| compound | system | method | remark | forward barrier height from the neighboring reactant-side minimum to the saddle point [eV] | reverse activation barrier from the local minimum immediately after the transition state [eV] |
|---|---|---|---|---|---|
| reaction RuO(dmpd)* → Ru(dmpd)* + O* on Ru(10-11) | dmpd: 2,4-dimethylpentadienyl | non-spin-polarized r2SCAN+rVV10//rev-vdW-DF2 in VASP | the same calculation in rev-vdW-DF2 missed its lab check; these minima needn't be the lowest | 0.044 | 0.155 |
| elementary step SiClF₃* → SiF₃* + Cl* on the NiSi(111) surface | - | non-spin-polarized r2SCAN+rVV10//rev-vdW-DF2 | the same calculation in rev-vdW-DF2 missed its lab check; these minima needn't be the lowest | 0.472 | 1.415 |
| decomposition of adsorbed CHCHCCH to adsorbed C₂H₂ and adsorbed CHC on the Mo(110) surface | - | non-spin-polarized r2SCAN+rVV10//rev-vdW-DF2 in VASP | the same calculation in rev-vdW-DF2 missed its lab check; these minima needn't be the lowest | 0.308 | 0.282 |